First-principles data

At the GGA-PBEsol level, LaPaO4 (space group I41/amd) shows an enthalpy of formation of -3.74 eV atom⁻¹.
According to r²SCAN, ordered W₁.₅Mo₁.₅Te₄ (space group R3) has an enthalpy of formation of -0.19 eV atom⁻¹.
At the the study of a defect (r²SCAN+rVV10, against HSE06's band edges, with one trapped carrier's self-interaction removed) level, a Na dopant on a Cd site (Na_Cd) in Cd₂ZnBeS₄ (space group I4̄) shows a ΔE_f of the defect at midgap under optimal growth conditions for its formation of 0.25 eV.
According to r²SCAN, K₃PO₄ (space group Pnma) has a shear modulus G of 21 GPa and a modulus of elasticity in tension of 55 GPa.
According to r²SCAN+U, Ag₈Mn₇ThF₄₈ (space group P1̄) has a shear modulus G of 12 GPa and a modulus of elasticity in tension of 32 GPa.
According to r²SCAN+rVV10, TiSn₂ (space group Fddd) has an atomic volume of 20.6 Å³ per atom.
At the r²SCAN level, the (170) surface of CaPtIn2 (space group Cmcm) shows a specific surface energy of 0.88 J/m2.
According to r²SCAN, ScZr2Au2 (space group I4/mmm) has a ρ_calc of 10.10 g/cm^3, an E_compound − E_competing phases of 17 meV atom⁻¹, an atomisation energy per atom of 5.05 eV atom⁻¹ and a density of states at the Fermi level of 0.75 per eV per atom.
According to r²SCAN+rVV10, the (201̄) BSe surface (space group C2/m) has a specific surface energy of 0.14 J/m2.
At the r²SCAN level, the (202̄1) ErNiIn surface (space group P6̄2m) (no spin) shows a specific surface energy of 1.31 J/m2.
According to r²SCAN, LiAgGa2O4 (space group Pc) has a bulk modulus B of 93 GPa.
According to r²SCAN, ordered Cu₂Se₀.₃₇₅S₀.₆₂₅ (space group Pm) has an enthalpy of formation of -0.16 eV atom⁻¹.
At the r²SCAN level, BaPd7ClF15 (space group R3) shows an atomic volume of 14.0 Å³ per atom.
According to r²SCAN, the (011) Mg₂CdAs₂ surface (space group Pmma) has a specific surface energy of 0.49 J/m2.
According to r²SCAN, VCr2 (space group I4/mmm) has a largest local moment of 1.97 μB, a saturation magnetization of 0.00 T, a magnitude of the spin polarisation of the Fermi-level density of states of 0.00 % and an energy of the lowest non-ferromagnetic order relative to the ferromagnetic state of -51 meV per magnetic atom.
At the r²SCAN level, ScAu₃ (space group I4/mmm) shows a mean E_vac for a set of vacancies of 0.87 eV.
At the r²SCAN level, Mg3TaPt12 (space group P4/mmm) shows a ρ_calc of 17.64 g/cm^3, an E_compound − E_competing phases of 4 meV atom⁻¹, an atomisation energy per atom of 5.77 eV atom⁻¹ and a density of states at the Fermi level of 0.72 per eV per atom.
According to r²SCAN, CaYNiGa₃ (space group Cm) has an atomic volume of 19.4 Å³ per atom.
According to HSE, Na6Ga3Al3Te4O24 (space group I-43d) has a calculated minimum direct band gap of 4.41 eV.
According to HSE, Hf₂TiO₆ (space group P2₁/c) has a calculated minimum direct band gap of 4.55 eV and a calculated E_g^SOC of 4.55 eV.
At the r²SCAN level, LaThSc2Ge2 (space group P4/mmm) shows an enthalpy of formation of -0.76 eV atom⁻¹.
At the r²SCAN+rVV10 level, Mg (space group Pm3̄n) shows a ρ_calc of 1.78 g/cm^3, an E_compound − E_competing phases of 54 meV atom⁻¹, an atomisation energy per atom of 1.77 eV atom⁻¹ and a density of states at the Fermi level of 0.29 per eV per atom. In the lab, Mg (P63/mmc) shows a density of 1.738 g/cm³ (at STP). In the lab, Mg (hcp, P63/mmc) shows a cohesive energy of 146 kJ/mol, or 1.51 eV per atom (0 K).
According to a learned potential, on slabs that it relaxed and DFT didn't, LiMg₂Cu₃ (space group P6₃/mmc) (face: (0 0 1)) has an area-weighted surface energy of the Wulff shape (MLIP-relaxed slabs, no DFT relaxation) of 1.18 J/m2, a surface area share of the dominant form in the equilibrium morphology (slabs relaxed by ML potential, not DFT) of 20 %, an equilibrium crystal shape (ECS) flatness (slabs relaxed by ML potential, not DFT) of 1.01, a Wulff shape elongation (MLIP-relaxed slabs, no DFT relaxation) of 1, a sphericity of the equilibrium crystal shape from slabs relaxed with a machine-learning potential rather than DFT of 0.98 and a proportion of the equilibrium habit covered by {001} faces, based on MLP-relaxed slabs without DFT re-relaxation of 7 %.
According to HSE, Y3Ga5O12 (space group Ia-3d) has a calculated band gap of 5.35 eV. When Y3Ga5O12 (Ia-3d) is measured, the band gap is 6.6 eV (garnet, 298 K).
According to r²SCAN, RhGaAl₂ (space group P6₃/mmc) has a shear modulus G of 38 GPa and a modulus of elasticity in tension of 105 GPa.
At the r²SCAN level, the (32̄1̄2) MgW₆O₁₂ surface (space group R3̄) shows a specific surface energy of 1.62 J/m2.
According to r²SCAN, the (010) RbLa₂InO₅ surface (space group Pnma) has a specific surface energy of 0.96 J/m2.
According to r²SCAN, BaSr₂Fe₂N₄ (space group P1̄) has an atomic volume of 18.4 Å³ per atom.
According to r²SCAN, the (110) K2NiF4-type Ca₂SiO₄ surface has a specific surface energy of 1.20 J/m2.
At the the study of a defect in DD-RSH-CAM (with r²SCAN+rVV10's lattice and size correction) level, the H interstitial (Hᵢ) in Ga₁₁AlO₁₈ (space group Cm) shows an E_A − E_VBM of the defect (DD-RSH-CAM) of 5.54 eV, a distance of the deepest charge transition level from the closer band edge, calculated with DD-RSH-CAM of 0.49 eV, a DD-RSH-CAM donor level of H_i below the conduction band minimum of 0.49 eV and a ΔE_form(H_i, q = +1, E_F = E_VBM) from DD-RSH-CAM with a H₂(g) reservoir of -3.43 eV.
At the r²SCAN level, Hf₂BN (space group R3̄m) shows a shear modulus G of 172 GPa and a modulus of elasticity in tension of 415 GPa.
According to r²SCAN, the (101) CsAlAs₄ surface (space group Pnma) has a specific surface energy of 0.53 J/m2.